F–H bond scission of HF* to F* + H* over Mo(321) | RPBE//rev-vdW-DF2 | ETS − EIS, with the adsorbed reactant as initial state 0.18 eV | transition-state energy relative to the gas-phase reactant -0.10 eV
the reaction CH3CCH* → CH2CCH* + H* on Si-terminated hexagonal MoSi2(10-11) | rev-vdW-DF2 (remark: this method missed its lab check) | ETS − EIS, with the adsorbed reactant as initial state 0.61 eV | transition-state energy relative to the gas-phase reactant -2.01 eV
ring opening of adsorbed cyclo[CCHCHCHCH] to adsorbed CHCHCHCHC on the mixed Al/Rh-terminated RhAl(110) surface | rev-vdW-DF2 (remark: this method missed its lab check; the saddle has no imaginary mode on a rigid slab) | ETS − EIS, with the adsorbed reactant as initial state 1.11 eV
the reaction SiH3CH2CHCH2* → CH2CHCH2* + SiH3* on Ni-terminated δ-Ni2Si(100) (axes b < a < c) | r2SCAN+rVV10//rev-vdW-DF2 (remark: the same calculation in rev-vdW-DF2 missed its lab check; the barrier may be too low, as DFT didn't follow the whole path; it probably has a faster way to split) | ETS − EIS, with the adsorbed reactant as initial state 1.18 eV | transition-state energy relative to the gas-phase reactant -2.00 eV
the reaction PH2* → PH* + H* on Si-terminated IrSi(011) (axes b < a < c) | rev-vdW-DF2 (remark: this method missed its lab check) | ETS − EIS, with the adsorbed reactant as initial state 0.59 eV
the reaction WCl2* → WCl* + Cl* on W(110) | r2SCAN+rVV10//rev-vdW-DF2 (remark: the same calculation in rev-vdW-DF2 missed its lab check) | ETS − EIS, with the adsorbed reactant as initial state 0.80 eV
CHCHCHCO(ads) → CCHCHCO(ads) + H(ads) on the Ru(0001) surface | rev-vdW-DF2 (remark: this method missed its lab check) | ETS − EIS, with the adsorbed reactant as initial state 0.26 eV
the reaction cyclo[CCCHCHCH]* → CHCHCCCH* on Co/Si-terminated CoSi(100) precovered with 16.2 Si per nm², 1.17 nm² cell | RPBE//rev-vdW-DF2 (remark: the surface itself rearranges; the layer rearranges into a lower form than its reference; the barrier may be far too high, as the path may not begin at the reactant's lowest pose; the layer is metastable) | ETS − EIS, with the adsorbed reactant as initial state 3.19 eV
the reaction SiClN(CH3)2* → SiN(CH3)2* + Cl* on Si-terminated tetragonal WSi2(112) | r2SCAN+rVV10//rev-vdW-DF2 (remark: the same calculation in rev-vdW-DF2 missed its lab check) | ETS − EIS, with the adsorbed reactant as initial state 0.51 eV
scission of surface-bound CHCHCHC into surface-bound CHCHC and CH on Ir(111) | optB88-vdW//rev-vdW-DF2 (remark: the same calculation in rev-vdW-DF2 missed its lab check) | ETS − EIS, with the adsorbed reactant as initial state 0.94 eV
the reaction CH2C(CH)OH* → CHC(CH)OH* + H* on Ni(111) | RPBE//rev-vdW-DF2 | ETS − EIS, with the adsorbed reactant as initial state 0.51 eV
bond scission in adsorbed CHNH yielding HCN* + H* on the Si/Ti-terminated (131) plane of the C54 polymorph of TiSi2 (Miller indices for a < b < c) | r2SCAN+rVV10//rev-vdW-DF2 (remark: the same calculation in rev-vdW-DF2 missed its lab check) | ETS − EIS, with the adsorbed reactant as initial state 1.13 eV
the reaction C2H5* → C2H4* + H* on Si-terminated TaSi2(10-12) | RPBE//rev-vdW-DF2 | ETS − EIS, with the adsorbed reactant as initial state 1.18 eV
*Al(CH3)2I → *Al(CH3)2 + *I on Al3Ta(110) (Al-terminated) | optB88-vdW//rev-vdW-DF2 (remark: the same calculation in rev-vdW-DF2 missed its lab check) | ETS − EIS, with the adsorbed reactant as initial state 0.26 eV | transition-state energy relative to the gas-phase reactant -1.32 eV
COOH(ads) → CO2(ads) + H(ads) on the Rh(211) surface | r2SCAN+rVV10//rev-vdW-DF2 (remark: the same calculation in rev-vdW-DF2 missed its lab check; the slab's lower magnetic state isn't used) | ETS − EIS, with the adsorbed reactant as initial state 0.88 eV
loss of one H atom from adsorbed CH2N to the surface, forming HCN* and H*, on Al-terminated CuAl2(001) (θ phase) | r2SCAN+rVV10//rev-vdW-DF2 (remark: the same calculation in rev-vdW-DF2 missed its lab check; the surface itself rearranges) | ETS − EIS, with the adsorbed reactant as initial state 1.40 eV
Mo(NH2)F6* → Mo(NH)F6* + H* on the Mo/N-terminated β-Mo2N(001) surface | RPBE//rev-vdW-DF2 | ETS − EIS, with the adsorbed reactant as initial state 1.33 eV
the reaction SiCl2CH2CHCH2* → CH2CHCH2* + SiCl2* on Si-terminated PtSi(011) (axes b < a < c) | optB88-vdW//rev-vdW-DF2 (remark: the same calculation in rev-vdW-DF2 missed its lab check) | ETS − EIS, with the adsorbed reactant as initial state 1.17 eV
surface reaction SiHOC(CH3)(CHC(CH3)(O))(ads) → acac(ads) + SiH(ads) on NiSi2(111) with Si termination, acac: acetylacetonate | RPBE//rev-vdW-DF2 | ETS − EIS, with the adsorbed reactant as initial state 1.19 eV
AlCl3(a) → AlCl2(a) + Cl(a) on NiAl(110)-Al/Ni | rev-vdW-DF2 (remark: this method missed its lab check) | ETS − EIS, with the adsorbed reactant as initial state 0.35 eV | transition-state energy relative to the gas-phase reactant -1.34 eV
the reaction CH3C* → CH2C* + H* on Si-terminated Mo3Si(110) | RPBE//rev-vdW-DF2 | ETS − EIS, with the adsorbed reactant as initial state 0.70 eV
reaction Co(CH3NC(CH3)NCH2)(Me-amd)* → Co(Me-amd)* + CH3NC(CH3)NCH2* on Al/Co-terminated CoAl(110), Me-amd: N,N'-dimethylacetamidinate | RPBE//rev-vdW-DF2 (remark: only an estimate, as no saddle converged) | ETS − EIS, with the adsorbed reactant as initial state 0.56 eV
dissociation of adsorbed C2H4 into 2 adsorbed CH2 on the Si-terminated CoSi2(111) surface | r2SCAN+rVV10//rev-vdW-DF2 (remark: the same calculation in rev-vdW-DF2 missed its lab check; the barrier may be too low, as DFT didn't follow the whole path) | ETS − EIS, with the adsorbed reactant as initial state 0.71 eV | transition-state energy relative to the gas-phase reactant -0.37 eV
H-loss step CH3CH* → CH2CH* + H* on the ScSi(010) slab (Sc/Si-terminated, bulk cell edges c < a < b) | optB88-vdW//rev-vdW-DF2 (remark: the same calculation in rev-vdW-DF2 missed its lab check) | ETS − EIS, with the adsorbed reactant as initial state 0.41 eV
formation of 2 SiH2* from SiH2SiH2* on the Ru/Si termination of CsCl-type RuSi(110) | rev-vdW-DF2 (remark: this method missed its lab check; a bond is so stretched that an adsorbate may be little more than its pieces) | ETS − EIS, with the adsorbed reactant as initial state 0.72 eV
reaction AlH(Me-amd)* → AlH* + Me-amd* on Al-terminated RuAl(100), Me-amd: N,N'-dimethylacetamidinate | rev-vdW-DF2 (remark: this method missed its lab check) | ETS − EIS, with the adsorbed reactant as initial state 0.19 eV
the reaction TaNF* → TaN* + F* on N-terminated ε-TaN(10-11) | r2SCAN+rVV10//rev-vdW-DF2 (remark: the same calculation in rev-vdW-DF2 missed its lab check) | ETS − EIS, with the adsorbed reactant as initial state 1.01 eV
the reaction Hf(NH2)Cl3* → Hf(NH2)Cl2* + Cl* on Hf/N-terminated HfN(100) | optB88-vdW//rev-vdW-DF2 (remark: the same calculation in rev-vdW-DF2 missed its lab check; the program warned about an electronic state) | ETS − EIS, with the adsorbed reactant as initial state 1.14 eV
reaction Ti(CH3CH(CH3)O)4(NH3)* → Ti(CH3CH(CH3)O)3(NH3)* + CH3CH(CH3)O* on N/Ti-terminated TiN(100) | optB88-vdW//rev-vdW-DF2 (remark: the same calculation in rev-vdW-DF2 missed its lab check) | ETS − EIS, with the adsorbed reactant as initial state 1.11 eV
dissociation of adsorbed SiIOC(CH3)(CHC(CH3)(O)) into adsorbed acetylacetonate (acac) and adsorbed SiI on the Ni/Si-terminated (111) surface of NiSi, acac: acetylacetonate | rev-vdW-DF2 (remark: this method missed its lab check; the barrier may be too low, as DFT didn't follow the whole path) | ETS − EIS, with the adsorbed reactant as initial state 0.53 eV
CH3CHCHC(CH3)O(a) → CH3CCHC(CH3)O(a) + H(a) on IrAl(110)-Al/Ir | r2SCAN+rVV10//rev-vdW-DF2 (remark: the same calculation in rev-vdW-DF2 missed its lab check) | ETS − EIS, with the adsorbed reactant as initial state 0.78 eV | transition-state energy relative to the gas-phase reactant -1.38 eV
the reaction CH3C(O)CHO* → CH3C(O)CO* + H* on Cu(111) | RPBE//rev-vdW-DF2 (remark: the reactant is unbound in this method, so this means little) | ETS − EIS, with the adsorbed reactant as initial state 0.93 eV